crystal  symmetry  method  cell volume per atom [Å³/atom]
Mg2Ti3O8  C2/m, no. 12  SevenNet-0 (machine-learned potential)  11.1
Ga4Te3S  Cm, no. 8  MACE-MPA-0+D3(BJ) (machine-learned potential)  27.4